Calculated properties

We ran r2SCAN meta-GGA on Li substituting for Mg in MgScZnIn [F-43m] (1 in 8) and found that its lattice constant a is 6.814 Å, its mean distance from the doped site to its 8 nearest neighbours is 2.874 Å and its change in volume per atom is -0.626 %.